{"formula": "non-crystalline Al₂O₃ carrying 7.2 OH per nm² of surface", "case": "Al atom (bonded to O and 2 C, and to O of the surface) of intact adsorbed AlMe2(OiPr), surface coverage 0.90 nm⁻²", "xc": "PBEsol ΔSCF on r2SCAN+rVV10 geometries", "remark": "its lab check passed, but had no case like this; one small patch, and a learned potential made the glass; the surface is metastable, as it has a lower form; a bond of the surface opens", "Al 2p3/2 binding energy shift relative to the substrate peak [eV]": -0.49}